{"formula": "Sn at the bcc Mo Σ5 (310)[001] symmetric tilt GB", "case": "substituting for Mo 1.2 Å from the boundary plane, one solute atom per 0.78 nm²", "xc": "r2SCAN", "remark": "this method missed its lab check", "impurity segregation energy with respect to the substitutional position in bulk Mo (negative = attractive) [eV]": -0.46}